DFT-HSE06 predicts that the RhTa (001) surface (Pmma) (9.6 Å film) has a theoretical band gap of 0.00 eV. Experiment gives bulk RhTa (phase not stated) a band gap of 0 eV (a metal, no gap).